Calculated properties

Crystal & System & Theory & Remark & Result \\
\hline
thermal ALD Ru on Ru(0001), pulse sequence Ru(PF3)5 → O2 → H2 & doses: 10 Pa for 2 s then 100 Pa for 10 s then 100 Pa for 10 s, with 5 s purges & a mean-field microkinetic model on rev-vdW-DF2 (worse than guessing on published processes) & this model missed its lab check; no growth of Ru; that may be false, as this functional puts deposition too far uphill & net Ru GPC at 200 °C 0.00 atoms/nm²; net Ru GPC at 300 °C 0.00 atoms/nm²; net Ru GPC at 400 °C 0.00 atoms/nm² \\
RuSi deposition on (110)-oriented, Ru/Si-terminated CsCl-type RuSi by thermal ALD with Ru3(CO)12 dosed before SiH2I2 & doses: 10 Pa for 2 s then 100 Pa for 10 s, with 5 s purges & a mean-field microkinetic model on rev-vdW-DF2 (worse than guessing on published processes) & this model missed its lab check; growth from the precursor alone may be false; the model has no sink for the precursor's carbon, so any that stays limits growth; some by-products' volatility is assumed; by-products leave only because the model's crowding weakens their binding; unlimited, CVD-like growth from an endless supply of gas, off the film's composition & net Ru GPC at 300 °C 57000 atoms/nm²; net Si GPC at 300 °C 86000 atoms/nm² \\